| Compound | Space group | Theory | net magnetization [μB/atom] |
|---|---|---|---|
| FeIr₂Rh | I4̄m2, #119 | optB88-vdW | 0.75 |